Calculated properties

Crystal & Symmetry & Case & Functional & Remark & Result \\
\hline
Ca6S2OCl6 & P-31m & - & r²SCAN+D3(BJ) & - & hole eff. mass (directional harmonic avg.) 1.253 m₀; alloy formation enthalpy from the P-3m1 parent compounds Ca2SCl2 and Ca2OCl2 34.80 meV atom⁻¹ \\
Ca8SnPbO10 & P4, #75 & - & r2SCAN & doubtful & hole eff. mass (directional harmonic avg.) 0.838 m₀ \\
Li2HfBr6 & P-31m, #162 & - & TM & doubtful & hole eff. mass (directional harmonic avg.) 1.386 m₀ \\
K4As3PH4 & P1, #1 & - & r2SCAN & doubtful & hole eff. mass (directional harmonic avg.) 1.712 m₀ \\
PdSe6I2 & P-1, #2 & ultrathin sheet, 2-layer slab & r²SCAN+D3(BJ)-ATM & - & hole eff. mass (directional harmonic avg.) 1.090 m₀ \\
Y4N2STeSe & Cm & - & HSE06 & doubtful & hole eff. mass (directional harmonic avg.) 0.447 m₀ \\
BaMg2Bi2 & I4/mmm, #139 & - & r2SCAN & - & hole eff. mass (directional harmonic avg.) 0.183 m₀ \\
CdSnZn2Te4 & I-4, #82 & - & r2SCAN & - & hole eff. mass (directional harmonic avg.) 0.491 m₀ \\
Ba2CaPbSe4 & P2/m, #10 & - & HSE06 & doubtful & hole eff. mass (directional harmonic avg.) 0.583 m₀ \\
CoTeI & C2/m, #12 & - & TM & - & hole eff. mass (directional harmonic avg.) 1.186 m₀ \\
Sn4SSe7 & Cm, #8 & ultrathin sheet, 1L & SCAN & - & hole eff. mass (directional harmonic avg.) 0.359 m₀ \\
TeSe5 & C2 & - & PBEsol & doubtful: the gap is so narrow that the bands may be inverted & hole eff. mass (directional harmonic avg.) 0.170 m₀ \\
B4Te3SeS4 & P1, #1 & - & r²SCAN+D3(BJ) & - & hole eff. mass (directional harmonic avg.) 0.387 m₀ \\
SnGePt2O8 & Immm, #71 & - & HSE06 & - & hole eff. mass (directional harmonic avg.) 1.459 m₀ \\
SnPt2O6 & C2/m, #12 & ultrathin sheet, 2-layer slab & rVV10 & - & hole eff. mass (directional harmonic avg.) 2.110 m₀ \\
MgBeSi2P4 & I-4, #82 & - & optB86b-vdW & - & hole eff. mass (directional harmonic avg.) 0.389 m₀ \\